{"formula": "lapieite (CuNiS3Sb)", "case": "Sn_Sb", "xc": "r²SCAN with HSE06 band edges", "unpaired electrons (charge 0)": 1, "unpaired electrons (charge -1)": 0.00}
{"formula": "GaAlTe3", "sg": "Cc", "case": "Si on Al's site", "xc": "DD-RSH-CAM", "transition level above valence band (+1/-1) [eV]": 1.13, "transition level below conduction band (+1/-1) [eV]": 0.47}